DFT results

- an extra N atom in amorphous Ta2N, in one cell, at the most stable site, with nearby atoms Ta 2.14, Ta 2.14, Ta 2.15, Ta 2.19, Ta 2.20, Ta 2.48 Å away, without zero-point energy: PBEsol on rescaled r2SCAN geometries (remark: not checked against measurements; a learned potential made the glass) energy change per atom on dissolving from N2 gas into the most stable site -2.34 eV